First-principles data

According to RPBE//rev-vdW-DF2, c-[C(CHCH₂)CHCHCHCHCH]* + O* → c-[C(CHCH)CHCHCHCHCH]* + OH* on Mo(111) has an activation barrier from the separately adsorbed reactants of 0.96 eV.
At the rev-vdW-DF2 level, the surface reaction CNC(CH₃)NC(ads) + O(ads) → CNC(CH₂)NC(ads) + OH(ads) on Ru(0001) (remark: this method missed its lab check) shows an activation barrier from the separately adsorbed reactants of 1.43 eV.
At the optB88-vdW//rev-vdW-DF2 level, the surface reaction IrCl(CO)₃(ads) + Zn(ads) → Ir(CO)₃(ads) + ZnCl(ads) on Ir(111) (remark: the same calculation in rev-vdW-DF2 missed its lab check; a lower minimum lies just before the saddle; the top lies below the separated reactants or products) shows an activation barrier from the separately adsorbed reactants of -0.15 eV.